{"formula": "Cs3FeMo2(SO4)6", "sg": "P-3", "xc": "r²SCAN+U", "average volume per atom [Å3/atom]": 15.8}
{"formula": "Cu2NiTiO4", "sg": "P2/c", "xc": "r²SCAN+U", "average volume per atom [Å3/atom]": 11.2}
{"formula": "Na8WO6", "sg": "R-3", "xc": "r²SCAN", "average volume per atom [Å3/atom]": 16.0}
{"formula": "Al3Si33BC36", "sg": "Cm", "xc": "r²SCAN", "average volume per atom [Å3/atom]": 10.3}
{"formula": "Bi15Te22", "sg": "Cm", "xc": "r²SCAN+rVV10", "average volume per atom [Å3/atom]": 41.8}
{"formula": "Pd9Ti12Se8S16", "sg": "R-3m", "xc": "r²SCAN", "average volume per atom [Å3/atom]": 18.4}
{"formula": "Be2Ti3O8", "sg": "Cmce", "xc": "r²SCAN", "average volume per atom [Å3/atom]": 9.4}
{"formula": "Ga16RhSn6TaO40", "sg": "P1", "xc": "r²SCANh", "average volume per atom [Å3/atom]": 11.8}
{"formula": "Li2CaZrF8", "sg": "I-4m2", "xc": "HSE", "average volume per atom [Å3/atom]": 12.7}
{"formula": "BiCu15MgZn8Ge7S32", "sg": "P1", "case": "no spin", "xc": "r²SCANh", "average volume per atom [Å3/atom]": 19.1}
{"formula": "Ba2WRe2O12", "sg": "P21", "xc": "r²SCAN", "average volume per atom [Å3/atom]": 21.6}
{"formula": "Zr3Sb", "sg": "P42/n", "xc": "r²SCAN", "average volume per atom [Å3/atom]": 23.2}